Q: What does r2SCAN+D3(BJ) give for B2NP in Cm (uniaxial strain ∥ [010]: +1.5%)?
A: The distance from nitrogen to the furthest atom in its first coordination sphere is 1.548 Å and the mean lateral strain ε_lat is -0.203 %.